First-principles data

Q: What does r2SCAN+rVV10 give for the band of the Hf-Cl stretch of Cl bonded to Hf (the lower in wavenumber of 2 such; one mode per cell) at the reacting site before the step O-H* + O-HfCl3* → (O)2HfCl2* + HCl (earlier: HfCl4 binds at O-H and loses Cl as HCl) on amorphous InGaZnO4 surface with 6.9 OH groups per nm² (A_cell = 1.2 nm²) (remark: such values missed their lab check in r2SCAN+rVV10; one small patch, and a learned potential made the glass; less sure, as it couples to atoms that were held)?
A: The harmonic wavenumber is 311 cm⁻¹ and the harmonic vibrational frequency upon H-to-D isotopic substitution is 311 cm⁻¹.